{"compound": "FeMnS3", "space_group": "P21/m", "method": "GGA-PBEsol", "heat of formation [eV/atom]": -0.58}
{"compound": "La4In3", "space_group": "R-3", "method": "optB88-vdW", "heat of formation [eV/atom]": -0.44}
{"compound": "Mn₂NbW", "space_group": "Pm3̄m", "method": "DFT-LDA", "remark": "doubtful: it includes the strain energy of another functional's geometry", "heat of formation [eV/atom]": -0.01}
{"compound": "Bi₂O₆Pb", "space_group": "P3̄1m", "method": "r²SCAN", "heat of formation [eV/atom]": -1.02}
{"compound": "S₄Te₂VZr₂", "space_group": "Cm", "method": "PET-OMat-S (machine-learned potential)", "remark": "doubtful: it includes the strain energy of another functional's geometry", "heat of formation [eV/atom]": -1.08}
{"compound": "Co₂Ga₄NiY", "space_group": "R3̄m", "method": "WC", "remark": "doubtful: it includes the strain energy of another functional's geometry", "heat of formation [eV/atom]": -0.43}
{"compound": "O₃RbSn₂Tl", "space_group": "R3̄m", "method": "MACE-MPA-0 (machine-learned potential)", "heat of formation [eV/atom]": -1.31}
{"compound": "Ag₄In₃Sn₃", "space_group": "P3m1", "method": "PET-OMat-S (machine-learned potential)", "heat of formation [eV/atom]": 0.01}
{"compound": "V3Rh2", "space_group": "C2/c", "method": "GGA-PBEsol", "heat of formation [eV/atom]": -0.23}
{"compound": "RhTa", "space_group": "Pm3̄m", "method": "DFT-LDA", "heat of formation [eV/atom]": -0.23}
{"compound": "Hf₂MnRh", "space_group": "P4/mmm", "method": "GGA-PBEsol", "heat of formation [eV/atom]": -0.61}
{"compound": "Hf₂S₃Se", "space_group": "C2/m", "method": "PET-MAD-S 1.6+D3(BJ) (machine-learned potential)", "heat of formation [eV/atom]": -1.81}